Simulation summary

| Formula | Space group | Functional | Result |
|---|---|---|---|
| monoclinic LiEuW2O8 | P2/c, monoclinic | DFT-r2SCAN | magnetisation 0.47 T |
| Ga2CrTe4 | P-3m1 | r2SCAN+rVV10 | band centre from the Fermi level (filled shells, Te 5s) -12.20 eV; electrons per atom (filled shells, Te 5p) 4.3; band centre from the Fermi level (filled shells, Te 5p) -3.73 eV |
| VMnIr2 | P4/mmm | DFT-r2SCAN | bulk modulus 239 GPa |
| cubic Co3Ni | Pm-3m, cubic | DFT-r2SCAN | unscreened plasma energy of free electrons 7.22 eV; lowest plasmon 11.94 eV; plasmonic quality −ε1/ε2 at 633 nm 0.56; sunlight absorbed by an opaque piece 29 %; daylight through a 10 nm film 24 %; mean interband ε2 from 800 to 2500 nm 35 |
| tetragonal Ni6AgAl | P4/mmm, tetragonal | DFT-r2SCAN | bulk modulus 188 GPa |
| rock-salt NpAs | - | DFT-r2SCAN | band centre from the Fermi level (filled shells, As 4p) -2.56 eV |
| monoclinic ordered In0.5Ga0.5AlO3 | C2/c, monoclinic | GW (G0W0 from r2SCAN) | calculated least direct gap 4.54 eV; quasiparticle weight at valence top 0.79; quasiparticle weight at conduction bottom 0.84; calculated band gap with spin-orbit coupling 4.54 eV; calculated least direct gap with spin-orbit coupling 4.54 eV |
| trigonal RbNaTcBr6 | P-31c, trigonal | r2SCAN+rVV10 | volume 34.7 Å³/atom |